LiLa2NbO6 (space group P21/c) was studied in PBEsol, where its bulk modulus equals 103 GPa.
CeGa6Pd (space group P4/mmm) was studied in PBEsol, where its DOS near E_F (about ±0.4 eV) equals 1.467 states/eV per atom.
Within LDA, Be2Hf(11-20) (space group P6/mmm) (7.5 Å thin film) is found to have a workfunction of 4.44 eV.
Within r²SCAN+D4, GaLa5Se4(100) (space group I4/m) (19.2 Å thin film) is found to have a DOS near E_F (about ±0.2 eV) of 0.449 states/eV per atom.
Within HISS+SOC, CuGaGe (space group F-43m) is found to have a DOS near E_F (about ±0.2 eV) of 0.261 states/eV per atom and an avg. Fermi velocity v_F of 12.97 10⁵ m/s.
Within HSE06, CrN5Ti4(001) (space group I4/mmm) (10.4 Å thin film) (remark: not the ground state) is found to have a workfunction of 2.49 eV.
N substituting for O in Ti2OF5 (space group Imm2) (1 in 4) was studied in PBEsol, where its DOS near E_F (about ±0.4 eV) equals 0.380 states/eV per atom, its spin polarization near E_F equals 51.71 %, its total spin moment per cell equals 2.956 Bohr magnetons and its largest atomic spin magnetic moment equals 0.344 Bohr magnetons.
Within r2SCAN, Fe2GeO5(001) (space group Cmcm) (14.2 Å thin film) is found to have a largest atomic spin magnetic moment of 4.001 Bohr magnetons, a DOS near E_F (about ±0.2 eV) of 0.200 states/eV per atom and a spin polarization near E_F of -80.32 %.
A neutral vacant Ta site (Va_Ta) in O12Sr3Ta4 (space group Im-3) (38-atom simulation cell, with respect to the elemental phases) was studied in r2SCAN, where its formation energy equals 6.25 eV.
Co2Fe3(110) (space group P4/mmm) (4.0 Å thin film) was studied in MACE-MPA-0 (machine-learned potential), where its surface energy per unit area equals 2.27 J/m².
orthorhombic europium trifluoride(100) (9.9 Å thin film) was studied in PBEsol, where its mean nearest-neighbor separation equals 2.242 Å, its distance between the top and bottom atomic planes of the slab equals 9.071 Å and its closest atom–atom distance equals 2.186 Å.
Within PBEsol, LiO3Ru(11-20) (space group R-3c) (5.1 Å thin film) is found to have a surface energy per unit area of 1.22 J/m².
HgMgS2(010) (space group Cm) (3.8 Å thin film) was studied in HSE06, where its calculated band-gap energy equals 3.09 eV.
Within PBEsol, MgSc2Sn (space group P4/mmm) is found to have a DOS near E_F (about ±0.4 eV) of 0.955 states/eV per atom.
Within SOGGA, the (001) surface of Pd6NiAl2 (space group Fmmm) (12.0 Å film) is found to have a workfunction of 4.87 eV.
Within DD-r²SCANH, a Pb dopant on an Al site (Pb_Al) (site 3 of 3) in Al4CO4 (aluminum tetraoxycarbide) (space group Cmc21) (12.5% Pb-doped) is found to have a calculated widest gap in the density of states around E_F of 3.239 eV, a calculated HOMO-LUMO energy gap ΔE_HL of 3.239 eV, a total spin moment per cell of 1 Bohr magnetons and a largest atomic spin magnetic moment of 0.302 Bohr magnetons.